| Compound | System | Method | Isotropic ¹¹B hyperfine coupling a [MHz] | Axial ¹¹B hyperfine coupling b (A∥ = a + 2b) [MHz] | Quadrupole coupling eQVzz/h of ¹¹B [MHz] | Net spin on the atom (in its Voronoi cell) [electrons] |
|---|---|---|---|---|---|---|
| c-BN | defect pair of a N vacancy and the H interstitial, charge +1, spin 1/2, about C3v symmetry, nucleus: B with 3 N at 1.49 to 1.51 Å, 1.98 Å from the atom with the most spin, mean of 3 alike | DD-PBE0 on HSE06 geometries | 43.9 | 12.1 | 2.86 | 0.155 |